First-principles data

r²SCAN predicts that La3Pt3Ga8 in C2/m has a number of electrons in occupied 5d states per La atom of 2.2, a lanthanum 5d band centre (filled states only, Fermi level at zero) of -2.99 eV, a number of electrons in occupied 4f states per La atom of 0.2, a lanthanum 4f band centre (filled states only, Fermi level at zero) of -1.92 eV, a number of electrons in occupied 5d states per Pt atom of 8.9 and a platinum 5d band centre (filled states only, Fermi level at zero) of -3.67 eV.
r²SCAN gives YRhIn5 in P4/mmm a number of electrons in occupied 4d states per Y atom of 2.4, an yttrium 4d band centre (filled states only, Fermi level at zero) of -2.43 eV, a number of electrons in occupied 4d states per Rh atom of 8.5, a rhodium 4d band centre (filled states only, Fermi level at zero) of -2.58 eV, a number of electrons in occupied 5s states per In atom of 1.1 and an indium 5s band centre (filled states only, Fermi level at zero) of -5.96 eV.
r²SCAN predicts that CuZn11Ga17 in Cm has a number of electrons in occupied 3d states per Cu atom of 9.7, a copper 3d band centre (filled states only, Fermi level at zero) of -3.75 eV, a number of electrons in occupied 3d states per Zn atom of 9.9, a zinc 3d band centre (filled states only, Fermi level at zero) of -7.96 eV, a number of electrons in occupied 4s states per Ga atom of 1.4 and a gallium 4s band centre (filled states only, Fermi level at zero) of -5.83 eV.
r²SCAN+rVV10 predicts that BaAgInTe3 in P2_1/m has a number of electrons in occupied 4d states per Ag atom of 9.9, an Ag 4d-band center vs. VBM (occupied states) of -4.27 eV, a number of electrons in occupied 5p states per Ba atom of 6.0, a Ba 5p-band center vs. VBM (occupied states) of -13.54 eV, a number of electrons in occupied 5s states per In atom of 1.1 and an In 5s-band center vs. VBM (occupied states) of -5.92 eV.
r²SCAN+rVV10 gives Fr2LiTlCl6 in Fm-3m a number of electrons in occupied 6s states per Tl atom of 1.0, a Tl 6s-band center vs. VBM (occupied states) of -5.64 eV, a number of electrons in occupied 6p states per Tl atom of 1.3, a number of electrons in occupied 3p states per Cl atom of 5.6 and a Cl 3p-band center vs. VBM (occupied states) of -0.95 eV.
r²SCAN gives TiCoNiRh in Pmmm a number of electrons in occupied 4d states per Rh atom of 8.4 and a rhodium 4d band centre (filled states only, Fermi level at zero) of -3.13 eV.
r²SCAN+rVV10 predicts that Cu2Sn3Cl8 in C2/m has a number of electrons in occupied 3d states per Cu atom of 9.8, a Cu 3d-band center vs. VBM (occupied states) of -0.70 eV, a number of electrons in occupied 5s states per Sn atom of 2.0, a Sn 5s-band center vs. VBM (occupied states) of -5.47 eV, a number of electrons in occupied 5p states per Sn atom of 1.3 and a number of electrons in occupied 3p states per Cl atom of 5.5.
r²SCAN+rVV10 gives C12H7NO3 in P-1 a number of electrons in occupied 2p states per C atom of 2.7, a C 2p-band center vs. VBM (occupied states) of -4.71 eV, a number of electrons in occupied 1s states per H atom of 0.7, a H 1s-band center vs. VBM (occupied states) of -5.73 eV, a number of electrons in occupied 2p states per O atom of 4.3 and an O 2p-band center vs. VBM (occupied states) of -4.16 eV.
r²SCAN+U gives NiNbO4 in C2/m a number of electrons in occupied 3d states per Ni atom of 8.0, a nickel 3d band centre (filled states only, Fermi level at zero) of -3.58 eV, a number of electrons in occupied 4d states per Nb atom of 2.5, a niobium 4d band centre (filled states only, Fermi level at zero) of -4.12 eV, a number of electrons in occupied 2p states per O atom of 4.9 and an oxygen 2p band centre (filled states only, Fermi level at zero) of -3.17 eV.
r²SCAN gives Na5Sn2 in R-3m a number of electrons in occupied 5s states per Sn atom of 1.6, a tin 5s band centre (filled states only, Fermi level at zero) of -7.03 eV, a number of electrons in occupied 5p states per Sn atom of 3.6 and a tin 5p band centre (filled states only, Fermi level at zero) of -1.69 eV.
r²SCAN gives SrAl3 in P6_3/mmc a number of electrons in occupied 3p states per Al atom of 2.4 and an aluminum 3p band centre (filled states only, Fermi level at zero) of -3.11 eV.
r²SCAN predicts that Zr2O3 in Pnma has a number of electrons in occupied 4d states per Zr atom of 2.2, a Zr 4d-band center vs. VBM (occupied states) of -4.65 eV, a number of electrons in occupied 2p states per O atom of 4.9 and an O 2p-band center vs. VBM (occupied states) of -6.27 eV.